Computed values

bare Ta(110), Ru atom (in C5H5Ru; bonded to 5 C, and to 4 Ta of the surface) of the adsorbed product of the step RuCp2 → Ru(C5H5)* + C5H5*, coverage 0.81 per nm² by RPBE ΔSCF on r2SCAN+rVV10 geometries (remark: not checked against measurements; the product may have lower forms; less sure for a transition metal in a compound) → core-level Ru 3d5/2 binding-energy shift (relative to Ru bonded to 10 C in gaseous RuCp2, after adding the adsorbate-free surface's work function) -1.50 eV
bare W(110) slab, Ru atom (in C8H10O2Ru; bonded to 6 C, and to 2 W of the surface) of the adsorbed product of the step Ru(dmbd)(CO)3 → Ru(dmbd)(CO)2* + CO* (dmbd = 2,3-dimethylbutadiene), adsorbate coverage of 0.88 per nm² by PBEsol ΔSCF on r2SCAN+rVV10 geometries (remark: not checked against measurements; the product may have lower forms; less sure for a transition metal in a compound) → core-level Ru 3d5/2 binding-energy shift (relative to Ru bonded to 7 C in gaseous Ru(dmbd)(CO)3, after adding the adsorbate-free surface's work function) -2.07 eV
Pt(111)-(2×2) with 0.25 ML of O in fcc sites, Ru atom (in C10H9Ru; bonded to 10 C, and to Pt of the surface) of the adsorbed product of the step RuCp2 → C10H9Ru* + H* (RuCp2 dissociates at a C-H bond of a ring), adsorbate coverage of 0.94 per nm² by r2SCAN ΔSCF on r2SCAN+rVV10 geometries (remark: not checked against measurements; the program warned about the relaxation's electronic state; the product may have lower forms; less sure for a transition metal in a compound) → core-level Ru 3d5/2 binding-energy shift (relative to Ru bonded to 10 C in gaseous RuCp2, after adding the adsorbate-free surface's work function) 0.62 eV, initial-state part of the Ru 3d5/2 shift (relative to Ru bonded to 10 C in gaseous RuCp2, after adding the adsorbate-free surface's work function) 3.32 eV, final-state (screening) part of the Ru 3d5/2 shift (relative to Ru bonded to 10 C in gaseous RuCp2, after adding the adsorbate-free surface's work function) -2.70 eV
bare Cu(111) slab, Ru atom (bonded to 5 C, and to 2 Cu of the surface) of intact adsorbed tricarbonyl(1,3-cyclohexadiene)ruthenium, adsorbate coverage of 1.14 per nm² by PBEsol ΔSCF on r2SCAN+rVV10 geometries (remark: not checked against measurements; partly dissociated, with a bond stretched by over 18%; at best metastable, as a reacted form is lower; less sure for a transition metal in a compound) → core-level Ru 3d5/2 binding-energy shift (relative to Ru bonded to 7 C in gaseous Ru(chd)(CO)3, after adding the adsorbate-free surface's work function) -2.06 eV
(-111)-oriented monoclinic HfO2 with a hydroxylated surface holding 2.3 terminal OH, 2.3 bridged OH and 2.3 H2O per square nanometre, Ru atom (bonded to 4 O, and to 2 O of the surface) of intact adsorbed RuO4, adsorbate coverage of 0.76 per nm² by r2SCAN ΔSCF on r2SCAN+rVV10 geometries (remark: not checked against measurements; a bond of the surface opens; less sure, as electrons probably drifted into a level that the hole pulls down; less sure for a transition metal in a compound) → Ru 3d5/2 binding energy shift relative to Ru bonded to 4 O in gas-phase RuO4 -3.48 eV, Ru 3d5/2 final-state shift (screening part only) vs. Ru bonded to 4 O in RuO4(g) -2.92 eV